Computed values

With r2SCAN, we obtain for Ru2ZnP (Cmcm) (remark: metallic, and in good metals electrons carry most of the heat) a bulk over shear modulus of 2.60, a longitudinal sound speed of 5.84 km/s, a transverse sound speed of 2.95 km/s, a mean sound speed of 3.30 km/s, a Debye temperature of 413 K and a minimum lattice thermal conductivity of 1.2 W/(m K).

Calculations on orthorhombic V13Rh3 (Amm2) with r2SCAN (remark: metallic, and in good metals electrons carry most of the heat) yield a bulk over shear modulus of 2.69, a longitudinal sound speed of 6.57 km/s, a transverse sound speed of 3.27 km/s, a mean sound speed of 3.67 km/s, a Debye temperature of 463 K and a minimum lattice thermal conductivity of 1.3 W/(m K).

With r2SCAN, we obtain for hexagonal V4SiC3 (P63/mmc) (remark: metallic, and in good metals electrons carry most of the heat) a bulk over shear modulus of 1.64, a longitudinal sound speed of 9.12 km/s, a transverse sound speed of 5.29 km/s, a mean sound speed of 5.87 km/s, a Debye temperature of 809 K and a minimum lattice thermal conductivity of 2.3 W/(m K).

With r2SCAN+U, we obtain for cubic BaMn3Cr4O12 (Im-3) (remark: metallic, and in good metals electrons carry most of the heat) a bulk over shear modulus of 2.19, a longitudinal sound speed of 7.73 km/s, a transverse sound speed of 4.12 km/s, a mean sound speed of 4.60 km/s, a Debye temperature of 631 K and a minimum lattice thermal conductivity of 1.9 W/(m K).

Calculations on monoclinic Y4ZnPSe2 (P2/m) with r2SCAN (remark: metallic, and in good metals electrons carry most of the heat) yield a bulk over shear modulus of 1.99, a longitudinal sound speed of 4.85 km/s, a transverse sound speed of 2.66 km/s, a mean sound speed of 2.97 km/s, a Debye temperature of 306 K and a minimum lattice thermal conductivity of 0.68 W/(m K).

Calculations on Fe4RhPt (Cmmm) with r2SCAN (remark: metallic, and in good metals electrons carry most of the heat) yield a bulk over shear modulus of 2.54, a longitudinal sound speed of 5.26 km/s, a transverse sound speed of 2.67 km/s, a mean sound speed of 2.99 km/s, a Debye temperature of 379 K and a minimum lattice thermal conductivity of 1.1 W/(m K).

With r2SCAN, we obtain for Sc3MgC (Pm-3m) (remark: metallic, and in good metals electrons carry most of the heat) a bulk over shear modulus of 1.34, a longitudinal sound speed of 7.77 km/s, a transverse sound speed of 4.75 km/s, a mean sound speed of 5.25 km/s, a Debye temperature of 580 K and a minimum lattice thermal conductivity of 1.3 W/(m K).

Calculations on monoclinic Y3CuZn3 (C2/m) with r2SCAN (remark: metallic, and in good metals electrons carry most of the heat) yield a bulk over shear modulus of 2.50, a longitudinal sound speed of 4.28 km/s, a transverse sound speed of 2.19 km/s, a mean sound speed of 2.45 km/s, a Debye temperature of 263 K and a minimum lattice thermal conductivity of 0.62 W/(m K).

Calculations on monoclinic MnWMoO6 (Pc) with r2SCAN+U yield a bulk over shear modulus of 2.30, a longitudinal sound speed of 6.54 km/s, a transverse sound speed of 3.43 km/s, a mean sound speed of 3.84 km/s, a Debye temperature of 505 K and a minimum lattice thermal conductivity of 1.5 W/(m K).

Calculations on FeNi4Zn5 (P4/mmm) with r2SCAN (remark: metallic, and in good metals electrons carry most of the heat) yield a bulk over shear modulus of 2.36, a longitudinal sound speed of 5.36 km/s, a transverse sound speed of 2.79 km/s, a mean sound speed of 3.12 km/s, a Debye temperature of 409 K and a minimum lattice thermal conductivity of 1.2 W/(m K).

Calculations on tetragonal YPtGa2Al4 (P4/mmm) with r2SCAN (remark: metallic, and in good metals electrons carry most of the heat) yield a bulk over shear modulus of 1.88, a longitudinal sound speed of 5.42 km/s, a transverse sound speed of 3.03 km/s, a mean sound speed of 3.37 km/s, a Debye temperature of 381 K and a minimum lattice thermal conductivity of 0.92 W/(m K).

With r2SCAN+rVV10, we obtain for full-Heusler Na2TlSb a bulk over shear modulus of 1.29, a longitudinal sound speed of 3.18 km/s, a transverse sound speed of 1.97 km/s, a mean sound speed of 2.17 km/s, a Debye temperature of 217 K and a minimum lattice thermal conductivity of 0.45 W/(m K).

Calculations on VW4Cr3 (P4/mmm) with r2SCAN (remark: metallic, and in good metals electrons carry most of the heat) yield a bulk over shear modulus of 2.29, a longitudinal sound speed of 5.69 km/s, a transverse sound speed of 2.99 km/s, a mean sound speed of 3.34 km/s, a Debye temperature of 414 K and a minimum lattice thermal conductivity of 1.1 W/(m K).

Calculations on monoclinic Ru2SeS3 (P21) with r2SCAN yield a bulk over shear modulus of 1.42, a longitudinal sound speed of 7.07 km/s, a transverse sound speed of 4.27 km/s, a mean sound speed of 4.72 km/s, a Debye temperature of 562 K and a minimum lattice thermal conductivity of 1.4 W/(m K).

Calculations on monoclinic Zr8O3N (C2/m) with r2SCAN (remark: metallic, and in good metals electrons carry most of the heat) yield a bulk over shear modulus of 1.72, a longitudinal sound speed of 6.70 km/s, a transverse sound speed of 3.84 km/s, a mean sound speed of 4.27 km/s, a Debye temperature of 502 K and a minimum lattice thermal conductivity of 1.3 W/(m K).

With r2SCAN, we obtain for cubic YMgAgGa (F-43m) (remark: metallic, and in good metals electrons carry most of the heat) a bulk over shear modulus of 2.29, a longitudinal sound speed of 4.37 km/s, a transverse sound speed of 2.29 km/s, a mean sound speed of 2.57 km/s, a Debye temperature of 279 K and a minimum lattice thermal conductivity of 0.66 W/(m K).

Calculations on orthorhombic CaGa2Al (Pnma) with r2SCAN (remark: metallic, and in good metals electrons carry most of the heat) yield a bulk over shear modulus of 1.44, a longitudinal sound speed of 5.30 km/s, a transverse sound speed of 3.18 km/s, a mean sound speed of 3.52 km/s, a Debye temperature of 379 K and a minimum lattice thermal conductivity of 0.85 W/(m K).

Calculations on cubic Eu2FeH6 (Fm-3m) with r2SCAN yield a bulk over shear modulus of 1.65, a longitudinal sound speed of 4.13 km/s, a transverse sound speed of 2.39 km/s, a mean sound speed of 2.65 km/s, a Debye temperature of 359 K and a minimum lattice thermal conductivity of 1.0 W/(m K).

Calculations on monoclinic CaZn3O4 (Cm) with r2SCAN yield a bulk over shear modulus of 4.68, a longitudinal sound speed of 5.75 km/s, a transverse sound speed of 2.35 km/s, a mean sound speed of 2.65 km/s, a Debye temperature of 336 K and a minimum lattice thermal conductivity of 1.0 W/(m K).

With r2SCAN, we obtain for hexagonal Hf4SnC3 (P63/mmc) (remark: metallic, and in good metals electrons carry most of the heat) a bulk over shear modulus of 1.39, a longitudinal sound speed of 5.46 km/s, a transverse sound speed of 3.31 km/s, a mean sound speed of 3.66 km/s, a Debye temperature of 442 K and a minimum lattice thermal conductivity of 1.1 W/(m K).

Calculations on orthorhombic SrIr2Ga5 (Immm) with r2SCAN (remark: metallic, and in good metals electrons carry most of the heat) yield a bulk over shear modulus of 2.09, a longitudinal sound speed of 3.62 km/s, a transverse sound speed of 1.96 km/s, a mean sound speed of 2.19 km/s, a Debye temperature of 245 K and a minimum lattice thermal conductivity of 0.59 W/(m K).

Calculations on cubic NaPmPt4 (F-43m) with r2SCAN (remark: metallic, and in good metals electrons carry most of the heat) yield a bulk over shear modulus of 2.27, a longitudinal sound speed of 4.19 km/s, a transverse sound speed of 2.21 km/s, a mean sound speed of 2.47 km/s, a Debye temperature of 278 K and a minimum lattice thermal conductivity of 0.69 W/(m K).

Calculations on tetragonal CaSc4Pt5 (P4/mmm) with r2SCAN (remark: metallic, and in good metals electrons carry most of the heat) yield a bulk over shear modulus of 2.76, a longitudinal sound speed of 4.13 km/s, a transverse sound speed of 2.04 km/s, a mean sound speed of 2.29 km/s, a Debye temperature of 258 K and a minimum lattice thermal conductivity of 0.66 W/(m K).

Calculations on tetragonal Ag3Au4Ga (I4/mmm) with r2SCAN (remark: metallic, and in good metals electrons carry most of the heat) yield a bulk over shear modulus of 5.28, a longitudinal sound speed of 3.29 km/s, a transverse sound speed of 1.28 km/s, a mean sound speed of 1.45 km/s, a Debye temperature of 167 K and a minimum lattice thermal conductivity of 0.49 W/(m K).